Computed values

Experiment gives Fe2O3 (γ, spinel type, Fd-3m) a work function of 3.9 eV. GGA-PBEsol predicts that the (10-11) surface of Fe2O3 in R-3c (5.8 Å film) has an E_vac − EF of 5.24 eV.

HISS gives a neutral tantalum antisite on the niobium site (6-fold site) in trigonal tantalum niobium nitride (TaNbN2) in P321, No. 150 (36-atom cell) a DOS near EF (about ±0.4 eV) of 0.074 states/eV per atom.

r²SCAN gives a (111)-oriented L12-ordered CoPt3 surface (4.4 Å film) (remark: doubtful) a magnetization M of 0.82 μB per atom.

GGA-PBEsol predicts that tetragonal Ag7Cu3 intermetallic in P4/mmm, No. 123 has a calculated band-gap energy of 0.00 eV.